First-principles data

Co3Ni4RuSi4 (space group #2), +2% biaxial strain in the (100) plane, other dimensions held by LDA → density of states within about 0.4 eV of the Fermi energy 0.834 states/eV per atom
CoIn4La (space group #63) by r2SCAN → density of states within about 0.4 eV of the Fermi energy 0.500 states/eV per atom
GeCu3O4 (space group Pc) by r2SCAN → density of states within about 0.4 eV of the Fermi energy 0.333 states/eV per atom, spin polarization P close to the Fermi level -66.97 %, maximum site-projected spin moment 0.347 μ_B
Co3Fe2Ga (space group #164), +3% biaxial strain in the (0001) plane by PBEsol → density of states within about 0.4 eV of the Fermi energy 0.619 states/eV per atom, spin polarization P close to the Fermi level -37.94 %, maximum site-projected spin moment 2.812 μ_B, mean in-plane normal stress in the tension-positive convention 12.11 GPa
LaTiNi (space group Pnma) by PBEsol → density of states within about 0.4 eV of the Fermi energy 1.119 states/eV per atom, polycrystalline shear modulus in the Voigt-Reuss-Hill approximation 14.52 GPa, aggregate Young's modulus Y (VRH) 41.02 GPa, Voigt-Reuss-Hill Poisson ratio ν_VRH 0.413, polycrystalline longitudinal sound velocity 3.762 km/s, transverse acoustic velocity vT in polycrystalline form 1.450 km/s
As6Ca4Cu8GeSi (space group #121) by OFR2 → density of states within about 0.4 eV of the Fermi energy 0.281 states/eV per atom
MoReS2Te2 (space group #44), -1.6% biaxial strain in the (001) plane by r2SCAN → density of states within about 0.4 eV of the Fermi energy 0.371 states/eV per atom, strain energy 3.680 meV atom⁻¹, mean in-plane normal stress in the tension-positive convention -1.722 GPa
Al3CuLiNiY3 (space group #190), +0.8% biaxial strain in the (0001) plane by PBEsol → density of states within about 0.4 eV of the Fermi energy 0.804 states/eV per atom, strain energy 0.572 meV atom⁻¹, mean in-plane normal stress in the tension-positive convention 0.678 GPa